Simulation summary

Calculations on Mg on Si's site next to vanadium (V, which isn't a vacancy) on Si's site in 4H-SiC (space group P63mc) (4H polytype, charge -2, spin 1/2, on the quasi-cubic site of Si and the quasi-cubic site of Si, about C1 symmetry, nucleus: Si with 4 C at 1.81 to 1.90 Å, 3.1 Å from the atom with the most spin) with hybrid DFT (HSE06) (remark: the isotropic part lacks core polarization) yield a ²⁹Si isotropic hyperfine coupling constant of -26.5 MHz and a b(²⁹Si) (A∥ = a + 2b) of -1.69 MHz.